Computed values

1. Cs2Li4BiSb [Pmm2]: LDA mean electron mass 0.16 electron masses
2. Li3H3As2 [Pm]: PBEsol mean electron mass 0.57 electron masses
3. CaAgRhH6 [F-43m]: PBEsol mean electron mass 0.55 electron masses
4. Rb2NaAgTiSe4 [C222]: r2SCAN mean electron mass 1.39 electron masses
5. CdAsP [C2]: HSE06 mean electron mass 0.27 electron masses
6. Li2BeSnTe4 [I-4]: PBEsol+D3 mean electron mass 0.47 electron masses
7. BaSbO3 [P-1]: r2SCAN (remark: doubtful) mean electron mass 0.28 electron masses
8. InGaAlP2As [Cm]: LDA mean electron mass 0.10 electron masses
9. Mg2Si3GeO10 [P-1]: PBEsol mean electron mass 0.42 electron masses
10. BaSrTeBr2 [P2/m]: PBEsol+D3 mean electron mass 0.45 electron masses
11. CsNa2ScP2O8 [P-3m1]: r²SCAN+D3(BJ)-ATM mean electron mass 1.13 electron masses
12. Sr4PbTe3Se2 [Cm]: rev-vdW-DF2 (remark: doubtful) mean electron mass 0.18 electron masses
13. ScInGaAl3P6 [P3]: LDA mean electron mass 0.52 electron masses
14. ZnCd4In2S8 [I-4m2]: r2SCAN mean electron mass 0.18 electron masses
15. Y2Se3 [C2/m]: vdW-DF-cx (remark: doubtful) mean electron mass 0.39 electron masses
16. Ba2CaGeTe4 [P2/m]: MVS (remark: doubtful) mean electron mass 0.43 electron masses
17. In2ZnZrN4 [Pm]: HISS mean electron mass 0.26 electron masses
18. rubidium zinc chloride [I4/mmm]: LDA mean electron mass 0.49 electron masses
19. Fr2CuAgS3O [Cm]: r2SCAN mean electron mass 0.62 electron masses
20. Zn5S2Te3 [I-4m2]: HSE06 mean electron mass 0.15 electron masses
21. ordered Mg2Ge0.5Si0.5O4 [P3m1]: TASK mean electron mass 0.54 electron masses
22. ordered LiGaSe1.5Te0.5 [C2]: PBEsol mean electron mass 0.23 electron masses
23. Li2RhO2F [P-3m1]: PBEsol mean electron mass 1.31 electron masses
24. PbMnF6 [R-3]: r2SCAN mean electron mass 1.63 electron masses